Calculated properties

GGA-PBEsol predicts that orthorhombic Ni2TiSi6 (Immm) (under biaxial strain of -2% in the (010) plane) has a density of states within about 0.2 eV of the Fermi level of 0.392 states/eV per atom, an energy relative to the unstrained cell of 7.600 meV/atom and a mean in-plane stress, positive in tension of -4.700 GPa.
GGA-PBEsol predicts that TiAl3-type Pt3V (under biaxial strain of -1.2% in the (001) plane) has a density of states within about 0.2 eV of the Fermi level of 0.902 states/eV per atom, a mean Fermi velocity of 3.266 10⁵ m/s, a spin polarisation near the Fermi level of 25.33 %, a largest spin moment on one atom of 0.540 μB, an energy relative to the unstrained cell of 4.944 meV/atom and a mean in-plane stress, positive in tension of -4.912 GPa. As measured, unstrained Pt3V (phase not stated) has an ordered moment of 1 μB (for V, 1.7 K, atomically ordered).
vdW-DF3-opt2 gives orthorhombic Zr2S3Se (Fmm2) (at a pressure of 12 GPa) a density of states within about 0.2 eV of the Fermi level of 0.424 states/eV per atom.
HSE predicts that LaFeSi3 (I4mm) has a density of states within about 0.2 eV of the Fermi level of 0.313 states/eV per atom.
AM05 predicts that tetragonal Al6Sr (P4/mmm) (at the lattice parameters of SrGa6) has a density of states within about 0.2 eV of the Fermi level of 0.347 states/eV per atom.
HSEsol gives orthorhombic In2FeYb (Cmcm) a density of states within about 0.2 eV of the Fermi level of 0.387 states/eV per atom, a spin polarisation near the Fermi level of -23.80 % and a largest spin moment on one atom of 3.040 μB.
r²SCAN gives Mn2FeCoC4 (I-4) a density of states within about 0.2 eV of the Fermi level of 0.671 states/eV per atom, a spin polarisation near the Fermi level of 1.85 % and a largest spin moment on one atom of 1.764 μB.
GGA-PBEsol gives tetragonal Cd3SeTe2 (I4/mmm) (at a pressure of 3 GPa) a density of states within about 0.2 eV of the Fermi level of 0.356 states/eV per atom.
rVV10 gives rock-salt TaC (Fm-3m) (+0.8% biaxial strain in the (001) plane) a density of states within about 0.2 eV of the Fermi level of 0.324 states/eV per atom, a mean Fermi velocity of 9.384 10⁵ m/s, an energy relative to the unstrained cell of 3.262 meV/atom and a mean in-plane stress, positive in tension of 6.157 GPa.
HISS gives orthorhombic SnGaZn2 (Pmma) (remark: doubtful) a density of states within about 0.2 eV of the Fermi level of 0.266 states/eV per atom.
GGA-PBEsol predicts that orthorhombic CrMo6Ta (Cmmm) has a density of states within about 0.2 eV of the Fermi level of 0.608 states/eV per atom, a shear modulus (Hill average) of 119.6 GPa, a Young's modulus (Hill average) of 312.3 GPa, a Poisson's ratio (Hill average) of 0.306, a longitudinal speed of sound in a polycrystal of 6.207 km/s and a transverse speed of sound in a polycrystal of 3.283 km/s.
vdW-DF2 gives rhombohedral Cu6Co (R-3m) a density of states within about 0.2 eV of the Fermi level of 0.455 states/eV per atom, a spin polarisation near the Fermi level of -29.30 % and a largest spin moment on one atom of 1.409 μB.